According to PBE+SOC, MoWO$_5$ (I4mm, #107) (at 3 GPa) has a density of states within about 0.2 eV of the Fermi energy of 0.392 states/eV per atom. According to PET-OMAD-S (machine-learned potential), Na$_4$CdTl$_3$ (P$\bar{4}$m2, #115) (-3% biaxial strain in the (100) plane) has a volume per atom of 24 Å³/atom. According to DFT (PBEsol), ordered TiTa$_{0.5}$Nb$_{0.5}$Ru$_2$ (P4/mmm, #123) (+2% biaxial strain in the (001) plane) has a calculated electronic band gap of 0.0 eV. At the DFT (PBE) level, Ni$_2$ZnGe (Fm$\bar{3}$m, #225) shows a calculated electronic band gap of 0.0 eV.